Simulation summary

monoclinic Y$_4$Co$_3$NiSn$_2$ (Cm) by PET-OMat-S (machine-learned potential) => shear modulus (Hill average) 35.50 GPa, Young's modulus (Hill average) 92.72 GPa, highest zone-centre vibration of the computed cell 240.1 cm⁻¹, energy of mixing from Y2Ni2Sn and Y2Co2Sn in the Cmmm structure 11.93 meV/atom, Poisson's ratio (Hill average) 0.306, longitudinal speed of sound in a polycrystal 4.329 km/s
orthorhombic Pu$_2$RuOsB$_8$ (Amm2) by PET-OMat-S (machine-learned potential) (remark: not the ground state) => shear modulus (Hill average) 173.6 GPa, Young's modulus (Hill average) 414.3 GPa, highest zone-centre vibration of the computed cell 855.9 cm⁻¹, energy of mixing from PuOsB4 and PuRuB4 in the Cmmm structure -1.406 meV/atom, Poisson's ratio (Hill average) 0.193, longitudinal speed of sound in a polycrystal 6.249 km/s
monoclinic MgCdZn$_2$Se$_2$S$_2$ (Cm) by MACE-MPA-0 (machine-learned potential) => shear modulus (Hill average) 20.25 GPa, Young's modulus (Hill average) 53.87 GPa, highest zone-centre vibration of the computed cell 333.6 cm⁻¹, energy of mixing from MgCdZn2S4 and MgCdZn2Se4 in the R3m structure 7.562 meV/atom, Poisson's ratio (Hill average) 0.330, longitudinal speed of sound in a polycrystal 4.362 km/s
tetragonal Mg$_2$GeSe$_4$ (I$\bar{4}$2m) by PET-OMat-S (machine-learned potential) => shear modulus (Hill average) 11.45 GPa, Young's modulus (Hill average) 29.99 GPa, elastic constant C11 40.34 GPa, elastic constant C12 15.89 GPa, elastic constant C13 23.35 GPa, elastic constant C33 30.83 GPa
orthorhombic SrYAuSe$_3$ (Cmcm) by DFT-PBEsol => shear modulus (Hill average) 17.83 GPa, Young's modulus (Hill average) 48.10 GPa, Poisson's ratio (Hill average) 0.349
rhombohedral TlAsTe$_2$ (R$\bar{3}$m) by SevenNet-l3i5 (machine-learned potential) => shear modulus (Hill average) 12.49 GPa, Young's modulus (Hill average) 32.81 GPa, elastic constant C11 50.87 GPa, elastic constant C12 17.33 GPa, elastic constant C13 24.27 GPa, elastic constant C33 33.54 GPa
hexagonal Sc$_6$PtSe$_2$ (P$\bar{6}$2m) by MACE-MPA-0 (machine-learned potential) => shear modulus (Hill average) 31.69 GPa, Young's modulus (Hill average) 84.15 GPa, elastic constant C11 117.5 GPa, elastic constant C12 73.40 GPa, elastic constant C13 62.28 GPa, elastic constant C33 105.3 GPa
monoclinic PdNiAu$_2$Sn$_6$ (P2$_1$/c) by MACE-MPA-0 (machine-learned potential) => shear modulus (Hill average) 16.06 GPa, Young's modulus (Hill average) 43.97 GPa, Poisson's ratio (Hill average) 0.369, longitudinal speed of sound in a polycrystal 2.873 km/s, transverse speed of sound in a polycrystal 1.309 km/s, elastic Debye temperature 155.5 K
monoclinic ordered HfS$_{0.2}$Se$_{1.8}$ (Cm) by PET-OMat-S+D3(BJ) (machine-learned potential) => shear modulus (Hill average) 28.57 GPa, Young's modulus (Hill average) 69.15 GPa, Poisson's ratio (Hill average) 0.210
rhombohedral Au$_3$AgZn$_4$ (R$\bar{3}$m) by MACE-MPA-0 (machine-learned potential) => shear modulus (Hill average) 16.46 GPa, Young's modulus (Hill average) 46.98 GPa, elastic constant C11 152.4 GPa, elastic constant C12 94.84 GPa, elastic constant C13 78.22 GPa, elastic constant C33 162.7 GPa
monoclinic SnSi$_8$C (Cm) by GFN1-xTB (tight binding) => shear modulus (Hill average) 40.79 GPa, Young's modulus (Hill average) 106.8 GPa, Poisson's ratio (Hill average) 0.309, Vickers hardness (empirical estimate) 6.159 GPa, longitudinal speed of sound in a polycrystal 7.083 km/s, transverse speed of sound in a polycrystal 3.720 km/s
BaCaWO3F4 (Cc) by PET-OMAD-S (machine-learned potential) => shear modulus (Hill average) 22.14 GPa, Young's modulus (Hill average) 57.84 GPa, highest zone-centre vibration of the computed cell 931.0 cm⁻¹, Poisson's ratio (Hill average) 0.306, longitudinal speed of sound in a polycrystal 3.792 km/s, transverse speed of sound in a polycrystal 2.005 km/s
hexagonal SrPtGa (P$\bar{6}$m2) by PET-OMAD-S (machine-learned potential) => shear modulus (Hill average) 20.04 GPa, Young's modulus (Hill average) 54.51 GPa, elastic constant C11 119.2 GPa, elastic constant C12 91.30 GPa, elastic constant C13 35.57 GPa, elastic constant C33 71.20 GPa
orthorhombic ZrTi$_4$Pt (Cmmm) by EAM (force field) (remark: doubtful: it relaxed to a cell whose proportions differ from the given one's by over 8%) => shear modulus (Hill average) 31.38 GPa, Young's modulus (Hill average) 86.87 GPa, highest zone-centre vibration of the computed cell 277.1 cm⁻¹, energy of mixing from Ti5Pt and Zr5Pt in the Cmmm structure -62.37 meV/atom, Poisson's ratio (Hill average) 0.384, longitudinal speed of sound in a polycrystal 4.797 km/s
orthorhombic ordered Hg$_{0.25}$Zn$_{0.75}$Te (Pmm2) by PET-OMat-S (machine-learned potential) => shear modulus (Hill average) 18.93 GPa, Young's modulus (Hill average) 49.08 GPa, Poisson's ratio (Hill average) 0.296, longitudinal speed of sound in a polycrystal 3.293 km/s, transverse speed of sound in a polycrystal 1.772 km/s, elastic Debye temperature 187.0 K
tetragonal Sc$_4$ZrRh$_5$ (P4/mmm) by PET-OMat-S (machine-learned potential) => shear modulus (Hill average) 54.13 GPa, Young's modulus (Hill average) 143.5 GPa, elastic constant C11 209.6 GPa, elastic constant C12 93.28 GPa, elastic constant C13 103.6 GPa, elastic constant C33 213.5 GPa
Pb5S2SeTe2 (C2/m) by DFT-PBEsol => shear modulus (Hill average) 28.49 GPa, Young's modulus (Hill average) 72.07 GPa, Poisson's ratio (Hill average) 0.265, longitudinal speed of sound in a polycrystal 3.300 km/s, transverse speed of sound in a polycrystal 1.867 km/s
rhombohedral AgLaO$_2$ (R$\bar{3}$m) by DFT-r2SCAN => shear modulus (Hill average) 23.17 GPa, Young's modulus (Hill average) 64.49 GPa, elastic constant C11 150.7 GPa, elastic constant C12 63.76 GPa, elastic constant C13 69.74 GPa, elastic constant C33 191.5 GPa
tetragonal SrRuPF (P4/nmm) by PET-MAD-S 1.6 (machine-learned potential) => shear modulus (Hill average) 45.20 GPa, Young's modulus (Hill average) 114.9 GPa, elastic constant C11 176.1 GPa, elastic constant C12 70.38 GPa, elastic constant C13 51.00 GPa, elastic constant C33 97.68 GPa
trigonal AgCu$_4$Al$_3$ (P3m1) by EAM (force field) => shear modulus (Hill average) 28.18 GPa, Young's modulus (Hill average) 77.32 GPa, elastic constant C11 142.2 GPa, elastic constant C12 91.63 GPa, elastic constant C13 72.11 GPa, elastic constant C33 150.1 GPa
tetragonal Co$_2$Ni$_5$Ir (I4/mmm) by PET-OMat-S (machine-learned potential) => shear modulus (Hill average) 100.6 GPa, Young's modulus (Hill average) 257.1 GPa, highest zone-centre vibration of the computed cell 284.4 cm⁻¹, Poisson's ratio (Hill average) 0.278, longitudinal speed of sound in a polycrystal 5.455 km/s, transverse speed of sound in a polycrystal 3.027 km/s
monoclinic CaZrAs$_2$O$_8$ (C2/m) by DFT-r2SCAN => shear modulus (Hill average) 39.04 GPa, Young's modulus (Hill average) 96.35 GPa, Poisson's ratio (Hill average) 0.234, longitudinal speed of sound in a polycrystal 5.314 km/s, transverse speed of sound in a polycrystal 3.131 km/s, elastic Debye temperature 426.4 K
rhombohedral LiLuSe$_2$ (R$\bar{3}$m) by PET-MAD-S 1.6 (machine-learned potential) => shear modulus (Hill average) 30.52 GPa, Young's modulus (Hill average) 74.56 GPa, Poisson's ratio (Hill average) 0.221, longitudinal speed of sound in a polycrystal 3.649 km/s, transverse speed of sound in a polycrystal 2.183 km/s, elastic Debye temperature 256.6 K
rhombohedral Co$_3$PdNi (R3m) by PET-OMat-S (machine-learned potential) => shear modulus (Hill average) 88.79 GPa, Young's modulus (Hill average) 229.8 GPa, elastic constant C11 337.5 GPa, elastic constant C12 130.8 GPa, elastic constant C13 98.06 GPa, elastic constant C33 347.6 GPa